Calculated properties

compound, space group, functional, remark, magnetic moment [μB per atom]
MgPd6BBi, F-43m, r2SCAN, -, 0.00
Cl4LiY, P2/c, r2SCAN+rVV10, -, 0.00
PRuSc, P-62m, r2SCAN, -, 0.00
BaCa2NP, Cc, r2SCAN, -, 0.00
Cu6P2S, I4/mmm, r2SCAN, -, 0.00
TaZnAl, Imma, PBE, -, 0.00
AlCl6Cs2Na, Fm-3m, PBEsol, -, 0.00
NeIn, P-3m1, rev-vdW-DF2, -, 0.00
Ge2Se3Sr, P-3m1, r2SCAN+rVV10, -, 0.00
K2O7Si2Sn, R-3, r2SCAN+rVV10, -, 0.00
O9PVZr2, C2/m, r2SCAN, -, 0.00
Li2MgBi, F-43m, r2SCAN, the magnetic order is undecided, 0.20